Computed values

When the reaction O-H* + Hf(OtBu)4 → O-Hf(OtBu)3* + tBuOH (Hf(OtBu)4 = tetrakis(tert-butoxo)hafnium) at a full inhibitor layer of butanethiol (bound by BuSH + OH* → C4H9S* + H2O; 3.3 per nm²), less one molecule per cell, on amorphous HfO<sub>2</sub> film surface with an areal OH density of 6.7/nm² (1.19 nm² cell) is calculated with ωB97M-V//r2SCAN+rVV10 (remark: not checked against measurements; an unconfirmed saddle; crowded by its periodic images; one patch of a glass that a learned potential made), the activation barrier (from the adsorbed state) is 0.25 eV.